Computed values

Crystal, Space group, Theory, States at the Fermi level [per eV per atom]
Nb6VMo5, Immm, r2SCAN, 0.64
La3Rh2Zn9, Immm, r2SCAN, 0.49
Ni2ZrTe3, P2_1/m, r2SCAN+rVV10, 0.69
MgPd3Ag, C2/c, r2SCAN, 0.32
Ag6InSb, P4/mmm, r2SCAN, 0.25
Na3Sr(O2)4, Fmmm, r2SCAN, 0.54
Ta5W4Au, P4/mmm, r2SCAN, 0.87
Y3Cu3Al8, Immm, r2SCAN, 0.38
ScGaAl, P6_3/mmc, r2SCAN, 0.37
CoRh3As4, Pm, r2SCAN, 0.29
Ti2Rh3Pt3, Pmmm, r2SCAN, 0.58
PdPt3Ag2, P-3m1, r2SCAN, 0.66
BaAu9Sb2, R-3m, r2SCAN, 0.35
Ta2GaN, P6_3/mmc, r2SCAN, 0.29
Ag8Au3, C2/m, r2SCAN, 0.26
Ir8Pd, I4/mmm, r2SCAN, 1.03
La2RuPt3Si4, P-4m2, r2SCAN, 0.32
Y6Si2SeS3, C2/m, r2SCAN, 0.27
Cu3Sn, Pm-3m, r2SCAN, 0.27
Mg6MnPt5, Immm, r2SCAN, 0.24
Ti3Ir4Al, Pmma, r2SCAN, 0.73
Hf3Co8Zn, R3m, r2SCAN, 0.97
Pd2AuSb, P4/mmm, r2SCAN, 0.36
ZrRh6Ge4, P-6m2, r2SCAN, 0.37
TaNb2VN, P4/mmm, r2SCAN, 0.41
FeIr, Pnma, r2SCAN, 0.76
Ca6Mg2Ir, Fm-3m, r2SCAN, 0.62
Sc2RhB6, Pbam, r2SCAN, 0.30
SrIn3Bi2, C2/m, r2SCAN+rVV10, 0.29
Y2ScCBi, P4/mmm, r2SCAN, 0.61
La2Ge, P-62m, r2SCAN, 0.70
TlNi2IrO6, R3, r2SCAN+U, 0.18